DFT results

LDA predicts that CaGaN (space group P4/nmm) (-0.8% isotropic strain within the (001) plane) has a density of states within about 0.2 eV of the Fermi energy of 0.142 states/eV per atom, a total energy per atom referenced to zero strain of 1.216 meV per atom and a mean in-plane stress σ_∥ (positive = tensile) of -1.624 GPa.
WC gives wurtzite ZnS (-1% isotropic strain within the (0001) plane) a calculated energy band gap of 1.93 eV. Measurements on unstrained ZnS (2H, P63mc) find a band gap of 3.91 eV (2 K, gap at Gamma).